Calculated properties

HfNb2TiO8 in Cmm2, +4.5% biaxial strain in the (010) plane | DFT-PBEsol | spin polarisation near the Fermi level 62.26 % | maximum local spin moment 0.763 Bohr magnetons | energy relative to the unstrained structure 66.97 meV/atom | mean in-plane stress σ_∥ (positive = tensile) 17.43 GPa
cubic cobalt zirconium hexafluoride | DFT (LDA) | spin polarisation near the Fermi level -100 % | maximum local spin moment 2.666 Bohr magnetons
CoOSSr in Cmcm, keeping the BaCoSO lattice | DFT-PBE | spin polarisation near the Fermi level -95.13 % | maximum local spin moment 2.381 Bohr magnetons
MnFeCo in I4mm, +2% uniaxial strain along [100], other dimensions held | DFT-PBEsol (remark: doubtful) | spin polarisation near the Fermi level 51.64 % | uniaxial stress (tension positive) 5.191 GPa
ordered FeGe₀.₂₅Si₀.₇₅ in R3, (0001) in-plane biaxial strain of +3%, no out-of-plane cell relaxation | DFT-PBE | spin polarisation near the Fermi level -80.18 % | maximum local spin moment 1.132 Bohr magnetons | energy relative to the unstrained structure 26.39 meV/atom | mean in-plane stress σ_∥ (positive = tensile) 11.60 GPa
cerium titanium tin antimonide CeTi₂Sn₂Sb in P4mm, keeping the CeTi₂Ge₂Sb lattice | DFT-PBE | spin polarisation near the Fermi level 37.71 % | maximum local spin moment 0.479 Bohr magnetons
BaSrRu2O6 in P4/mmm, -1.5% biaxial strain in the (001) plane | WC (remark: doubtful) | spin polarisation near the Fermi level 5.82 % | maximum local spin moment 1.159 Bohr magnetons
calcium titanium vanadium oxide Ca₂TiVO₆ in P4/mmm | WC | spin polarisation near the Fermi level 43.53 %
lacunar spinel AlS₈V₄ in F-43m | DFT-PBEsol (remark: doubtful: the average over energy may be far from the value at the Fermi level itself, and can even change the other way) | spin polarisation near the Fermi level -16.17 %
manganese nickel nitride (Mn₃NiN) in Pm-3m, uniaxial strain ε = +1.5% along [001] | DFT-PBEsol | spin polarisation near the Fermi level 1.07 % | maximum local spin moment 2.013 Bohr magnetons | energy relative to the unstrained structure 1.239 meV/atom | uniaxial stress (tension positive) 2.814 GPa
calcium iron oxide Ca₃Fe₂O₆ in I4/mmm | DFT (LDA) | spin polarisation near the Fermi level -35.72 % | maximum local spin moment 2.155 Bohr magnetons
AgP₂Se₆V in C2 | DFT (LDA) | spin polarisation near the Fermi level 99.96 % | maximum local spin moment 1.764 Bohr magnetons
lithium lanthanum ruthenium oxide LiLaRu₂O₆ in P4/mmm | SCAN (remark: doubtful) | spin polarisation near the Fermi level -81.48 %
intermetallic CoRu in R-3m, keeping the CoFe lattice | SCAN (remark: doubtful) | spin polarisation near the Fermi level -22.89 %
FeOCl, sheet | DFT-PBEsol (remark: not the ground state) | spin polarisation near the Fermi level -45.46 %
lanthanum manganese aluminum oxide La₂MnAlO₆ in P4/mmm | DFT-PBE (remark: doubtful) | spin polarisation near the Fermi level -46.69 %